Simulation summary

intermetallic CoNi$_2$Al$_2$, film, in (001) orientation,, about 7 Å thick, orientation given in the ordered crystal's axes, with silver in place of the outermost nickel by DFT-PBEsol => net magnetization 0.06 μB/atom
(001) CuMoO$_4$-III surface, 17.4 Å slab by hybrid DFT (HSE06) (remark: not the ground state; doubtful: two programs disagree under PBEsol) => net magnetization 0.17 μB/atom
Fe$_2$PVO$_7$, film, in (010) orientation,, ~8 Å thick ({11-20} of the parent hexagonal lattice) by hybrid DFT (HSE06) => net magnetization 0.73 μB/atom
cesium cobalt phosphide CsCo$_2$P$_2$ (I4/mmm, #139), (100)-oriented surface, 7.3 Å slab by DFT (r2SCAN) => net magnetization 0.19 μB/atom